Compound	System	Theory	Remark	Core-level Ir 4f7/2 binding energy (from the Fermi level, calibrated to one measured line) [eV]	Core-level Ir 4f7/2 binding-energy shift (relative to the substrate's own line) [eV]
Ir(111) (clean surface)	surface Ir atom (bonded to 9 Ir, and to C and Ni of the adsorbate; 0.2 Å above the adsorbate-free surface's top heavy atom; one of 2 alike) beside the adsorbed product of the step Ni(CO)4 → Ni(CO)3* + CO*, coverage 0.98 per nm²	PBEsol ΔSCF on r²SCAN+rVV10 geometries	its lab check passed, but had no case like this; the product may have lower forms	60.83	0.02